{"formula": "SiH4 adsorbed on hydroxylated α-Al2O3(0001), with 5.1 terminal OH and 5.1 bridging OH per nm²", "case": "non-dissociative adsorption, θ = 0.73 nm⁻²", "xc": "rev-vdW-DF2//r2SCAN+rVV10", "remark": "not checked against measurements", "adsorption energy (negative if bound) [eV]": -0.22}
{"formula": "gas-phase reaction TaF4(NiPr2) → TaHF4 + iPrN=CMe2", "xc": "ωB97M(2)//PBE0-D3(BJ)", "remark": "not checked against measurements", "reaction enthalpy at 298 K [kJ/mol]": 202.7}
{"formula": "amorphous TiO2 with 4.1 OH/nm²", "case": "methoxo(methyl)bis(methylcyclopentadienyl)hafnium adsorbed, cell footprint 1.46 nm²", "xc": "rev-vdW-DF2//r2SCAN+rVV10", "remark": "not checked against measurements; one patch of a glass that a learned potential made", "molecular adsorption energy (negative if bound) [eV]": -1.32}
{"formula": "initially bare NiSi(010), in the setting Pnma, whose b is the shortest axis, after adsorbing 10.6 F per nm²", "case": "1.13 nm² cell", "xc": "r2SCAN+rVV10", "remark": "a rebuilt layer, which a real surface needn't reach; the starting surface has a lower form", "mean Bader charge before the modification (lifted surface Si bonded to 3 F of the added atoms) [e]": 0.28, "mean Bader charge after the modification (lifted surface Si bonded to 3 F of the added atoms) [e]": 2.52, "mean length of the intact back bonds to Ni before the modification (lifted surface Si bonded to 3 F of the added atoms) [Å]": 2.343, "mean length of the intact back bonds to Ni after the modification (lifted surface Si bonded to 3 F of the added atoms) [Å]": 2.221}
{"formula": "aqueous conversion of [Sn(C2H3N3)(OH)(H2O)2]⁺ (distorted seesaw, singlet, ligand bound by 1 ring N, protonated at ring N) to [Sn(C2H3N3)(OH)(H2O)]⁺ (trigonal pyramidal, singlet, ligand bound by 1 ring N, protonated at ring N)", "case": "balanced by liquid water; ligand, in any protonation state: 1,2,4-triazole", "xc": "ωB97M-V/SMD//B3LYP-D4 with no outer waters", "remark": "not checked against measurements", "standard Gibbs energy change at 25 °C [kJ/mol]": -6.9}
{"formula": "LuAgSi", "sg": "P-62m", "case": "r2SCAN structure", "xc": "PBEsol", "product ρλ of resistivity and mean free path (constant mean free path, along a) [×10⁻¹⁶ Ω m²]": 85.5, "product ρλ of resistivity and mean free path (constant mean free path, along c) [×10⁻¹⁶ Ω m²]": 42.6, "product ρλ of resistivity and mean free path (constant mean free path, from the conductivity's mean over directions) [×10⁻¹⁶ Ω m²]": 64.0}
{"formula": "interstitial H in non-crystalline In-Ga oxide of metal ratio In:Ga = 1:1", "xc": "HISS", "remark": "a learned potential made the glass; not checked against measurements; only 9 of 32 sites gave a value; in r2SCAN it would probably ionise first at some sites; a larger cell would probably lower r2SCAN's barrier at some sites", "standard deviation over sites of the lowest single-hop barrier (charge -1, from H on metal to a hydroxyl) [eV]": 0.47}
{"formula": "bare Ru(0001)", "case": "C atom (in C4H10AlO; bonded to 3 H and Al) of reacted AlMe2(OiPr) (split into C4H10AlO (on Ru) and CH3 (on Ru)), coverage 0.99 per nm²", "xc": "PBEsol ΔSCF on r2SCAN+rVV10 geometries", "remark": "its lab check passed, but had no case like this; other products may be lower", "core-level C 1s binding energy (from the Fermi level, calibrated to one measured line) [eV]": 283.40}